L12 TaCo₃, Ga replacing Co, 1 of 24 replaced by PBEsol => N(E) within ~0.4 eV of E_F 1.000 states/eV per atom
Li4RuH6 in R-3c, neutral H vacancy, 44-atom cell, from the pure elements by PBEsol => defect formation energy 1.74 eV
monoclinic arsenic triselenide in P2₁/c by DD-RSH-CAM => calculated widest band gap in the vicinity of the Fermi level 2.111 eV, calculated highest occupied to lowest unoccupied eigenvalue gap 2.111 eV [measured: band gap = 1.85 eV]
SrNi2In2, (001) film, about 10 Å thick (on the ordered crystal's own axes), with Tl for the outermost In by HSE06 (remark: doubtful) => N(E) within ~0.2 eV of E_F 0.494 states/eV per atom
L12 NbIr₃, Cu replacing Nb, 1 of 8 replaced by PBEsol => N(E) within ~0.4 eV of E_F 0.596 states/eV per atom
Mg2TiO4 in P4122, W substituting for Ti, 1 in 4 by DD-r2SCANH => calculated widest band gap in the vicinity of the Fermi level 3.284 eV, calculated highest occupied to lowest unoccupied eigenvalue gap 2.598 eV, net spin magnetic moment per cell 2 Bohr magnetons, maximum spin magnetic moment on a single atom 1.433 Bohr magnetons
CaTaIr in P4/nmm, (101) slab, 11.2 Å thick by PET-OMAD-S (machine-learned potential) => surface formation energy 1.53 J/m2
Ag₂ZnSnS₃Te in P1, P replacing S (site 2 of 2), 1 of 15 replaced by HSE06 => calculated widest band gap in the vicinity of the Fermi level 0.793 eV, calculated highest occupied to lowest unoccupied eigenvalue gap 0.000 eV
TaWMo4P6 in P1 by HSE12s => N(E) within ~0.4 eV of E_F 0.379 states/eV per atom
Hg₄STe₃ in P4̄m2 by SOGGA => bulk modulus B_0 47 GPa
CsRbCuAuCl₆ in I4̄m2 by HSE06 => onset of the high-absorption region (α ≥ 10/μm) 1.411 eV, real part of the complex refractive index at 589 nm 1.153, real part of the complex refractive index at 193 nm 1.620, optical extinction coefficient at a wavelength of 193 nm 0.322
VTaO4 in I-4m2, neutral O vacancy (next to 1 Ta and 2 V), 30-atom cell, from the pure elements by SOGGA (remark: doubtful: it includes the strain energy of another functional's geometry) => defect formation energy 5.32 eV
Ra₂SrPo₃ in P3̄m1 by r2SCAN => elastic stiffness constant C13 20.23 GPa, elastic stiffness constant C33 42.33 GPa, elastic stiffness constant C44 22.40 GPa, ν_VRH 0.257, longitudinal sound velocity v_l (polycrystalline) 2.657 km s⁻¹, polycrystalline shear wave velocity 1.520 km s⁻¹
Cd₄ZnSeTe₄ in I4̄m2, (100) slab, 6.7 Å thick by HSE06 => calculated band gap 2.06 eV
Ag₃CuAl₂, (110) thin film, about 9 Å thick, orientation given in the ordered crystal's axes, with platinum in place of the outermost silver by r2SCAN (remark: doubtful) => N(E) within ~0.2 eV of E_F 0.262 states/eV per atom
Sn₂TiTe₅Se in Cm by MACE-MPA-0 (machine-learned potential) (remark: doubtful: it includes the strain energy of another functional's geometry) => alloy formation enthalpy from the P3̄1m parent compounds Sn₂TiSe₆ and Sn₂TiTe₆ -0.870 meV/atom
KTlI₂ in R3̄m by HSE06+SOC => calculated widest band gap in the vicinity of the Fermi level 3.558 eV, calculated highest occupied to lowest unoccupied eigenvalue gap 3.558 eV
CaTi₂Ga₄ in I4/mmm by r2SCAN => a 6.850 Å, c 5.291 Å, crystal density 5.548 g cm⁻³, average distance from each atom to its closest neighbor 2.732 Å, average nearest-neighbor distance around Ga (CN = 11) 2.889 Å
ZrSn₂Se₆, 2D sheet by r2SCAN => EA 5.81 eV
Mn3ReO6 in P21/c, (010) surface, 7.8 Å film by r2SCAN (remark: not the ground state; doubtful) => N(E) within ~0.2 eV of E_F 0.194 states/eV per atom, spin polarisation near the Fermi level -93.78 %
Ti₃Ir₂Sn₃ in P6̄2m, Hf replacing Ti, 1 of 9 replaced by r2SCAN+SOC => N(E) within ~0.4 eV of E_F 0.675 states/eV per atom
KVH2Cl2 in P4/mmm by r2SCAN => N(E) within ~0.4 eV of E_F 0.436 states/eV per atom, spin polarisation near the Fermi level 100 %, maximum spin magnetic moment on a single atom 1.801 Bohr magnetons
IrSn in P3̄m1, Ge replacing Sn, 1 of 18 replaced by r2SCAN => N(E) within ~0.4 eV of E_F 0.375 states/eV per atom
SrAu₆Ge in R3̄m, (112̄0) slab, 13.7 Å thick by HSE06 => N(E) within ~0.2 eV of E_F 0.238 states/eV per atom
Mg₃S₂Se in Immm, (010) slab, 5.3 Å thick by HISS => calculated band gap 3.93 eV
CoPtGe₂ in P2₁/m by vdW-DF2 => N(E) within ~0.4 eV of E_F 0.337 states/eV per atom
Sc₂InN₃ in Cmcm, (001) slab, 6.8 Å thick by HSEsol => EA 2.23 eV
HfSn2S2Se4 in C2/m, sheet, 1 layer by rVV10 (remark: doubtful: the gap is so narrow that the bands may be inverted) => directional harmonic mean hole mass ⟨1/m_h*⟩⁻¹ 0.273 m_0
Hf2ZrTiN4 in C2/m, (010) surface, 7.9 Å film by LDA => electron work function 3.07 eV
YRh2NiSi2 in Imma, Au substituting for Ni, 1 in 6 by HSE06 => N(E) within ~0.4 eV of E_F 0.287 states/eV per atom
NpAl₄ in C2/c by PBEsol (remark: not the ground state) => a 7.474 Å, b lattice parameter 13.72 Å, c 4.395 Å
RbK₂SbBr₆ in R3, Se replacing Br (site 2 of 2), 1 of 18 replaced by r2SCAN => substitution energy 2.36 eV